Computed values

Q: What does optPBE-vdW give for monoclinic NiPdAg₂O₄ (P2/m, no. 10) (remark: doubtful: the cell and its end members may not have kept one structure)?
A: The mixing enthalpy with respect to P2/m PdAgO₂ and P2/m NiAgO₂ is 26.39 meV atom⁻¹.